At the r2SCAN level, Lu2Zr3O9 in P1 shows a calculated Eg of 4.5 eV.
At the HSE06 level, NbAu2RbS4 in I222 shows a calculated Eg of 1.5 eV.
According to r2SCAN, CdSnO3 in R3c has a calculated Eg of 1.5 eV. When CdSnO3 (perovskite) is measured, the band gap is 3.0 eV.
At the HSE06 level, w-BN in P63mc shows a calculated Eg of 6.5 eV. Measurements on BN (phase not stated) find a band gap of 6.0 eV.
At the HSE06+D3 level, Zn2SiH2F6 in Cmce shows a calculated Eg of 6.0 eV.
At the r2SCAN level, Mn2ThSiAs4 in I-42m shows a calculated Eg of 0.2 eV.
At the HSE06 level, LuNbO4 in P2/c shows a calculated Eg of 5.0 eV.
According to r2SCAN+rVV10, Cs2Te3 in Cmc2_1 has a calculated Eg of 0.8 eV.
At the r2SCAN+rVV10 level, NbOF3 in Cmcm shows a calculated Eg of 3.0 eV.
According to HSE06, VO2F in Cc has a calculated Eg of 3.0 eV.
At the PBE level, Al5RhLu in P4/mmm shows a calculated Eg of 0.0 eV.
At the HSE06 level, La2O2(CN2) in Cmce shows a calculated Eg of 4.8 eV.
At the HSE06 level, InCl in Cmcm shows a calculated Eg of 1.6 eV.
At the HSE06 level, NaMgF3 in Pm-3m shows a calculated Eg of 8.3 eV.
At the HSE06 level, LiScS2 in R-3m shows a calculated Eg of 2.5 eV.
According to HSE06, Ho2O3 in C2/m (remark: 4f levels left out) has a calculated Eg of 5.6 eV. In experiments on Ho2O3 (Ia-3), the band gap is 5.3 eV.